First-principles data

| Formula | System | Theory | Remark | Segregation energy to the free surface, referenced to a substitutional solute in bulk Ru, most favourable site on either fracture surface (negative favours segregation) [eV] |
|---|---|---|---|---|
| Nb-doped (11-23)[1-100] symmetric tilt GB in hcp Ru | one segregated atom for every 0.83 nm² of boundary | r2SCAN meta-GGA | not checked against measurements; the host has moments that may be an artifact | -0.66 |